Computed values

Crystal & Method & Remark & Through-sheet diffusion barrier measured from the landing position [eV] & Energy at the translocation transition state referenced to the gas-phase atom [eV] & E_TS for penetration relative to ½ Cl2 [eV] & Energy relative to an adatom on the pristine sheet, at the transition state for passing through [eV] \\
\hline
one Cl atom on free-standing monolayer 1H-MoS2 with two S vacancies, one in each face and as close as they can be & HSE06-D3(BJ) on r2SCAN+rVV10 geometries & r2SCAN+rVV10 missed the one such barrier measured; bonds of the sheet break open; partly strain, at r2SCAN+rVV10's lattice constant & 2.97 & -1.20 & 0.12 & -0.40 \\